Simulation summary

At the AM05 level, Mo in Im-3m (+2.4% uniaxial strain along [001], other dimensions held) (remark: doubtful) shows a strain energy Es of 13.03 meV atom⁻¹.